First-principles data

MoSeTe in P-6m2, +2% biaxial strain in the (0001) plane by PET-OMat-S+D3(BJ) (machine-learned potential) => elastic strain energy 9.382 meV per atom, average in-plane normal stress (+ tensile, − compressive) 3.462 GPa
hexagonal GeSb4Te7, -2.4% biaxial strain in the (0001) plane by rVV10 => elastic strain energy 8.416 meV per atom, average in-plane normal stress (+ tensile, − compressive) -1.763 GPa
In2Al5As7 in I-4m2, -1.5% biaxial strain in the (110) plane by PET-MAD-S 1.6 (machine-learned potential) => elastic strain energy 3.510 meV per atom, average in-plane normal stress (+ tensile, − compressive) -1.517 GPa
CoNiF4 in Cmmm, +1.2% shear strain between [001] and [010] by PET-OMat-S (machine-learned potential) => elastic strain energy 0.229 meV per atom, shear stress τ 0.507 GPa
wurtzite Si0.5Ge0.5, +1.2% biaxial strain in the (11-20) plane by PET-OMAD-S (machine-learned potential) => elastic strain energy 3.288 meV per atom, average in-plane normal stress (+ tensile, − compressive) 2.001 GPa
SnCd2Se3 in I4/mmm, +2.4% biaxial strain in the (100) plane, other dimensions held by GGA-PBE (remark: doubtful) => elastic strain energy 9.933 meV per atom
GeSb2Te4, sheet, -1% uniaxial strain in its plane, at right angles to a shortest lattice vector by r²SCAN => elastic strain energy 0.727 meV per atom, 2D uniaxial stress σ (positive in tension) -0.950 N/m
ordered Si1.5Ge1.5N4 in Pm, +2.4% biaxial strain in the (001) plane, other dimensions held by PET-OMat-S (machine-learned potential) => elastic strain energy 18.67 meV per atom, average in-plane normal stress (+ tensile, − compressive) 10.26 GPa
K2NaAlF6 in Fm-3m, +2% biaxial strain in the (111) plane by PET-MAD-S 1.6 (machine-learned potential) => elastic strain energy 3.026 meV per atom, average in-plane normal stress (+ tensile, − compressive) 1.828 GPa
Pb2SSe, sheet, +1.5% biaxial strain in its plane by WC => elastic strain energy 4.375 meV per atom, avg. in-plane σ2D (tension > 0) 0.986 N/m
TaVNb2O10 in P1, -4.5% biaxial strain in the (010) plane, other dimensions held by GGA-PBE => elastic strain energy 55.49 meV per atom, average in-plane normal stress (+ tensile, − compressive) -13.06 GPa
SrPbGe2O6 in P4/mmm, +2.25% uniaxial strain along [001], other dimensions held by SevenNet-0 (machine-learned potential) => elastic strain energy 4.166 meV per atom, applied uniaxial stress (σ > 0 for tension) 4.904 GPa